| Compound | Space group | System | Method | Remark | Substitution energy [eV] |
|---|---|---|---|---|---|
| orthorhombic LiCaSb | Pnma, #62 | point defect Ni_Li, 1 in 8 | DFT (r2SCAN) | - | 1.7 |
| orthorhombic Ba2Au3CuAs4 | C222, #21 | point defect Cd_Au (5-fold site), 1 in 9 | DFT (PBEsol) | - | 0.4 |
| monoclinic WPO5 | C2/c, #15 | point defect As_O (site 2 of 3), 1 in 20 | DFT (r2SCAN) | - | 5.1 |
| monoclinic In3Ga3P2Sb4 | Cm, #8 | point defect Al_In (site 3 of 3), 1 in 9 | r2SCAN+SOC | doubtful: it includes the strain energy of another functional's geometry | -0.4 |
| monoclinic Nb6Mo5Al | C2/m, #12 | point defect Ti_Nb (next to 2 Al, 6 Mo and 6 Nb), 1 in 12 | DFT (r2SCAN) | - | -0.1 |
| orthorhombic Cd7S3Se2Te2 | Imm2, #44 | point defect Br_Te, 1 in 4 | DFT (r2SCAN) | - | 0.3 |
| rhombohedral ordered Hf0.875Ti0.125C | R-3m, #166 | point defect Zr_Hf (site 2 of 4), 1 in 21 | r2SCAN+SOC | doubtful: it includes the strain energy of another functional's geometry | 0.2 |
| Sr3CuPtO6 | C2/c | Nb substituting for Pt, 1 in 4 | r2SCAN+rVV10 | not the ground state; doubtful: it includes the strain energy of another functional's geometry | -6.7 |
| tetragonal CoSn2 | I4/mcm, #140 | point defect Rh_Co, 1 in 8 | DFT-LDA | doubtful: it includes the strain energy of another functional's geometry | -0.8 |
| Fr2NaTlCl6 | Fm-3m | Li substituting for Na, 1 in 4 | DFT (PBEsol) | - | 0.1 |
| MoPtNi4 | F-43m | Co substituting for Ni, 1 in 16 | DFT (r2SCAN) | - | 0.3 |
| orthorhombic RuB2 | - | point defect Sb_Ru, 1 in 8 | BEEF-vdW | doubtful: it includes the strain energy of another functional's geometry | 6.4 |
| orthorhombic KNbO3 | - | point defect Sr_K, 1 in 6 | DFT-LDA | doubtful: it includes the strain energy of another functional's geometry | -3.0 |
| monoclinic Cu2AlTeSe2 | Cm, #8 | point defect P_Te, 1 in 6 | DFT (PBEsol) | - | 0.6 |
| monoclinic In7GaAs6Sb2 | Pm, #6 | point defect Sn_In (site 6 of 7), 1 in 14 | MACE-MPA-0 (machine-learned potential) | - | 0.7 |
| A15 Nb3Sn | - | point defect Pt_Nb, 1 in 24 | PET-MAD-S 1.6 (machine-learned potential) | - | -0.3 |
| monoclinic NbW3CN3 | Cm, #8 | point defect Sb_W (next to 1 C and 5 N), 1 in 9 | r2SCAN+SOC | doubtful: it includes the strain energy of another functional's geometry | 4.1 |
| tetragonal Mg2HgZn2Se5 | I-4m2, #119 | point defect As_Se (next to 4 Mg), 1 in 25 | hybrid DFT (HSE06) | - | 3.4 |
| SrLa2HfO6 | R3 | N substituting for O (next to 1 Hf, 2 La and 1 Sr), 1 in 18 | r2SCAN+D3(BJ)-ATM | doubtful: it includes the strain energy of another functional's geometry | 5.5 |
| reidite (ZrSiO4) | I41/a, #88 | point defect Au_Zr, 1 in 8 | DFT (PBEsol) | - | 13.7 |
| CdSiP2 | I-42d | Ni substituting for Si, 1 in 8 | PET-OMat-S (machine-learned potential) | - | 1.6 |
| rhombohedral CuInGe2O6 | R3, #146 | point defect Cd_Cu, 1 in 4 | BLYP | doubtful: it includes the strain energy of another functional's geometry | -1.5 |
| orthorhombic BaAu2SnS4 | C2221, #20 | point defect Bi_Sn, 1 in 4 | DFT (PBEsol) | - | 1.1 |
| cubic Ge3P4 | P-43m, #215 | point defect In_Ge, 1 in 24 | BLYP+D3(BJ)-ATM | - | 0.5 |